amorphous multicomponent oxide with In, Ga and Zn cations in a mole ratio of 2:2:1, Ga atom (bonded to 4 O; 3.87 Å from the defect) at interstitial H (charge -1; as H on metal; nearest metals In at 1.7 Å, In at 3.1 Å, In at 3.2 Å, Ga at 3.4 Å and Ga at 3.5 Å) by DFT (r2SCAN) (remark: such values missed their lab check; a learned potential made the glass; usually not the lowest form at this charge; includes a lasting rearrangement of the glass) → ⁷¹Ga quadrupole coupling constant (C_Q) -12.5 MHz, ηQ 0.36
bare GaAs(001)-c(4×4) (β structure), reaction H2(g) → H* + H* (dissociative adsorption) at the two atoms of one dimer (bare As and bare As), the dimer is the middle one of its block, 1.28 nm² cell by transition-state theory on RPBE//r2SCAN+rVV10 (remark: r2SCAN+rVV10 missed its lab check on barriers) → common logarithm of the barrier-crossing frequency per free site, in s⁻¹, from the gas at 1 Torr and 400 °C -12.6, common logarithm of the barrier-crossing frequency per free site, in s⁻¹, from the gas at 1 Torr and 550 °C -9.5, common logarithm of the barrier-crossing frequency per free site, in s⁻¹, from the gas at 1 Torr and 700 °C -7.4
initially clean Mo(110) after adsorption of 1.2 F atoms per nm², reaction F(g) → F(surface), 0.84 nm² cell by RPBE//r2SCAN+rVV10 (remark: r2SCAN+rVV10 missed its lab check) → avg. reaction energy, zero to current coverage -4.61 eV
shorted KNbO₃ FeCAP (P4mm phase, (001) orientation) with IrO₂-terminated SrIrO₃(001) on both sides, 17 cation planes thick, ending in KO, cubic perovskite SrIrO3 strained to fit the film, abrupt single-domain model by r2SCAN+rVV10 (remark: this method missed its lab check; sensitive to spin; includes any change in the interface's bonding) → change in electron barrier height on polarisation reversal (pointing away from the electrode minus towards it) 0.89 eV, n-type SBH difference between polarization states (away from minus toward the electrode, scaled to large film thickness) 1.71 eV, effective screening length λ_eff 0.200 Å
amorphous Ga-Zn oxide (Ga:Zn = 2:1), Ga atom (neighbours O at 1.82, 1.83, 1.90 and 1.93 Å; nearest metal Ga at 3.01 Å; 3.19 Å from the defect) at interstitial H (charge 0; as H on metal; nearest metals Zn at 1.7 Å, Zn at 2.8 Å, Ga at 3.2 Å, Ga at 3.3 Å and Ga at 3.4 Å) by DFT (r2SCAN) (remark: a learned potential made the glass; this form is never the stable one in HSE06) → Ns↑ − Ns↓ in the atom's PAW sphere 0.000 electrons, atomic p spin population (PAW sphere) -0.001 electrons, net spin of d character in the atom's projector augmented-wave sphere 0.000 electrons
wurtzite OZn (#186), substitutional Ru impurity at the Zn site, charge +2 by DFT (r2SCAN) (remark: such values missed their lab check, which had only other elements) → Zn 2p core-electron binding energy shift ΔCEBE referenced to defect-free bulk (initial-state model, mean of 3 atoms at a distance of 3.0 Å from the defect centre) 1.02 eV, Zn 2p core-electron binding energy shift ΔCEBE referenced to defect-free bulk (initial-state model, mean of 3 atoms at a distance of 3.3 Å from the defect centre) 1.03 eV, zinc 2p initial-state core-level shift (CLS) in binding energy with respect to the pristine crystal, for the one atom with the lower value among 2 inequivalent types 3.4 Å from the center of the defect 0.70 eV, initial-state Zn 2p core-level binding energy shift relative to the pristine crystal, averaged over 3 atoms at 3.4 Å from the defect center (higher value of 2 inequivalent site types at that distance) 1.02 eV, defect-induced change in the 2p binding energy of one zinc atom 5.3 Å from the center of the defect (initial-state model, relative to the perfect crystal) 1.56 eV
bare Cu(111) versus methylated amorphous SiO2 (a model of SiOCH), with 2.8 Si-CH3 and 1.4 OH per nm², initial uptake of RuO4 after the inhibitor butanethiol (100 Pa; a layer with a one-molecule gap in each cell wherever it stays), precursor at 10 Pa by transition-state theory on optB88-vdW//r2SCAN+rVV10 (no better than guessing on published processes) (remark: r2SCAN+rVV10 missed its lab check on sticking probabilities; first steps on ideal surfaces, not a film's selectivity; one patch of a glass that a learned potential made; the slab may have a lower form; this approach missed its lab check on selectivity; uptake on Cu(111) may be too high; uptake on SiOCH may be too low) → log10 of the relative uptake rate on Cu(111) versus SiOCH at 150 °C 12.0, log10 of the relative uptake rate on Cu(111) versus SiOCH at 250 °C 10.5
superlattice built from repeated rutile TiO₂/GeO₂ (001) bilayers, 5 and 1 cation planes in turn, stress-free, space group C2/m, the ideal rutile cell's axes a ≤ b, single domain at 0 K and fixed strain by r2SCAN+rVV10 with PBEsol's Born charges and ε∞ (remark: this method missed its lab check; undoped rutile TiO2 comes out much too soft) → out-of-plane εr between E = ±1 MV/cm 131, change in cross-plane polarization from 0 to 1 MV/cm 11.53 μC/cm², energy storage density at 1 MV/cm perpendicular to the layers 5.50 J/cm³
amorphous HfO2 with 6.7 OH per nm², reaction [C4H9S]* + HfI4 → I* + [C4H9S]HfI3 at a full inhibitor layer of butanethiol (bound by BuSH + OH* → C4H9S* + H2O; 3.3 per nm²), 1.19 nm² cell, gas at 10 Pa by transition-state theory on optB88-vdW//r2SCAN+rVV10 (remark: not checked against measurements; from a constrained structure, not a true saddle; in the adsorbed product the ligand only bridges to the surface; one patch of a glass that a learned potential made; with estimated vibrations) → log10 of the site-normalised net rate (s⁻¹) at 150 °C, parallel reactions not considered 3.4, log10 of the site-normalised net rate (s⁻¹) at 250 °C, parallel reactions not considered 3.6, log10 of the site-normalised net rate (s⁻¹) at 350 °C, parallel reactions not considered 3.1
ferroelectric LiO₃Ta (#161), substitutional Zr impurity at the Li site by r2SCAN with HSE06 band edges (remark: a further charge may be stable) → most positive stable charge 3 e, lowest stable charge state q 0.00 e
hydroxylated monoclinic ZrO₂(1̄11) with 4.5 bridging OH nm⁻², reaction OH* + BuSH → SBu* + H2O (BuSH = butanethiol), 1.33 nm² cell by HSE06-D3(BJ)//r2SCAN+rVV10 (remark: not checked against measurements) → ΔEr for forming the adsorbed products from the non-interacting reactants -1.55 eV, net reaction energy with reactants and products at infinite separation -0.51 eV, product desorption energy 1.04 eV
aqueous oxidation of the Si-Si bond of SiH(SiH3)2-SiH3 (a cluster model of silicon) by H2O2 with F⁻, 3 further explicit waters, etchant at 1 mol/L, its parts already together, multistep oxidation by LC-ωPBE-D3(BJ)/SMD//B3LYP-D4 (remark: this method missed its lab check) → effective activation Gibbs energy at 25 °C (maximum rise above the lowest preceding minimum, reactants included) 134.9 kJ mol⁻¹, decadic logarithm of the Eyring–Polanyi rate per bond in s⁻¹ at 25 °C with the pre-formed etchant complex at 1 mol dm⁻³ -10.8